Calculated properties

crystal	symmetry	case	method	film refractive index at 2000 nm	2000 nm k value of the film
Cs<sub>4</sub>Re<sub>6</sub>S<sub>13</sub>	C2/c	gap: own, wavelength: 2000, pitch: 900, height: 1000	r2SCAN+rVV10, with independent particles	2.84	0.00